Formula	Case	Functional	Remark	Result
Sn–W pair (neutral atoms, isolated)	lowest potential curve found, separated-atom asymptote set to zero	scalar-relativistic PBE0	not checked against measurements	interaction energy (0.9 Å apart) 445.8 eV; interaction energy (1 Å apart) 281.8 eV
Kr–Te pair (neutral atoms, isolated)	lowest potential curve found, separated-atom asymptote set to zero	scalar-relativistic Hartree-Fock	not checked against measurements	interaction energy (0.7 Å apart) 956.7 eV; interaction energy (0.8 Å apart) 584.3 eV; interaction energy (0.9 Å apart) 366.5 eV; interaction energy (1 Å apart) 239.7 eV; interaction energy (1.1 Å apart) 162.5 eV; interaction energy (1.2 Å apart) 112.5 eV
an isolated pair of neutral K and Y atoms	lowest electronic state found, relative to the separate atoms	scalar-relativistic ωB97M-V	not checked against measurements	interaction energy (0.25 Å apart) 8047.4 eV; interaction energy (0.3 Å apart) 5286.9 eV; interaction energy (0.35 Å apart) 3688.1 eV; interaction energy (0.4 Å apart) 2599.8 eV; interaction energy (0.45 Å apart) 1844.5 eV; interaction energy (0.5 Å apart) 1349.9 eV
an isolated pair of neutral Mg and Fe atoms	lowest electronic state found, relative to the separate atoms	scalar-relativistic CCSD(T)	not checked against measurements	interaction energy (1 Å apart) 57.08 eV; interaction energy (1.1 Å apart) 36.58 eV; interaction energy (1.3 Å apart) 16.16 eV; interaction energy (1.4 Å apart) 11.37 eV; interaction energy (1.5 Å apart) 7.981 eV; interaction energy (1.6 Å apart) 5.664 eV
He–Sr pair (neutral atoms, isolated)	lowest potential curve found, separated-atom asymptote set to zero	scalar-relativistic r2SCAN	not checked against measurements	interaction energy (1.3 Å apart) 8.872 eV; interaction energy (1.4 Å apart) 6.243 eV; interaction energy (1.5 Å apart) 4.399 eV; interaction energy (1.6 Å apart) 3.119 eV; interaction energy (1.8 Å apart) 1.635 eV; interaction energy (2 Å apart) 0.943 eV
isolated neutral As–As diatomic system	lowest potential curve found, separated-atom asymptote set to zero	scalar-relativistic PBE0	not checked against measurements	interaction energy (2 Å apart) -3.584 eV
Cl–Ti pair (neutral atoms, isolated)	lowest potential curve found, separated-atom asymptote set to zero	scalar-relativistic CCSD(T)	not checked against measurements	interaction energy (0.5 Å apart) 822.8 eV; interaction energy (0.6 Å apart) 494.1 eV; interaction energy (0.7 Å apart) 311.9 eV; interaction energy (0.8 Å apart) 191.7 eV; interaction energy (0.9 Å apart) 117.0 eV; interaction energy (1 Å apart) 74.40 eV
Ne–Te pair (neutral atoms, isolated)	lowest potential curve found, separated-atom asymptote set to zero	scalar-relativistic LDA	not checked against measurements	interaction energy (3 Å apart) -0.018 eV; interaction energy (3.25 Å apart) -0.032 eV
Ti–La pair (neutral atoms, isolated)	lowest potential curve found, separated-atom asymptote set to zero	scalar-relativistic LDA	not checked against measurements	interaction energy (2.2 Å apart) -3.782 eV
an isolated pair of neutral Be and Ga atoms	lowest electronic state found, relative to the separate atoms	scalar-relativistic LDA	not checked against measurements	interaction energy (0.1 Å apart) 8750.6 eV; interaction energy (0.125 Å apart) 6086.5 eV; interaction energy (0.15 Å apart) 4418.0 eV; interaction energy (0.2 Å apart) 2513.9 eV; interaction energy (0.25 Å apart) 1545.8 eV; interaction energy (0.3 Å apart) 1016.0 eV
Rb–W pair (neutral atoms, isolated)	lowest potential curve found, separated-atom asymptote set to zero	scalar-relativistic Hartree-Fock	not checked against measurements; lacks spin-orbit coupling, which matters here	interaction energy (1.8 Å apart) 11.85 eV; interaction energy (2 Å apart) 6.430 eV; interaction energy (2.2 Å apart) 3.720 eV; interaction energy (2.4 Å apart) 2.227 eV; interaction energy (2.6 Å apart) 1.329 eV; interaction energy (2.8 Å apart) 0.761 eV
S–Ru pair (neutral atoms, isolated)	lowest potential curve found, separated-atom asymptote set to zero	scalar-relativistic ωB97M-V	not checked against measurements	interaction energy (2 Å apart) -3.905 eV
Xe–Au pair (neutral atoms, isolated)	lowest potential curve found, separated-atom asymptote set to zero	scalar-relativistic PBE0	not checked against measurements	interaction energy (2.6 Å apart) 0.202 eV; interaction energy (2.8 Å apart) 0.034 eV
Sc–W pair (neutral atoms, isolated)	lowest potential curve found, separated-atom asymptote set to zero	scalar-relativistic Hartree-Fock	not checked against measurements	interaction energy (0.3 Å apart) 8782.9 eV; interaction energy (0.35 Å apart) 5862.4 eV; interaction energy (0.4 Å apart) 4014.5 eV; interaction energy (0.45 Å apart) 2804.6 eV; interaction energy (0.5 Å apart) 2010.3 eV; interaction energy (0.6 Å apart) 1105.7 eV
Na–Os pair (neutral atoms, isolated)	lowest potential curve found, separated-atom asymptote set to zero	scalar-relativistic PBE0	not checked against measurements; lacks spin-orbit coupling, which matters here	interaction energy (0.9 Å apart) 150.5 eV; interaction energy (1 Å apart) 96.82 eV; interaction energy (1.1 Å apart) 62.02 eV; interaction energy (1.2 Å apart) 40.02 eV; interaction energy (1.3 Å apart) 25.83 eV; interaction energy (1.4 Å apart) 16.79 eV
Br–Cd pair (neutral atoms, isolated)	lowest potential curve found, separated-atom asymptote set to zero	scalar-relativistic MP2	not checked against measurements	interaction energy (1 Å apart) 191.7 eV; interaction energy (1.1 Å apart) 120.4 eV; interaction energy (1.2 Å apart) 77.20 eV; interaction energy (1.3 Å apart) 50.11 eV; interaction energy (1.4 Å apart) 32.58 eV; interaction energy (1.5 Å apart) 20.96 eV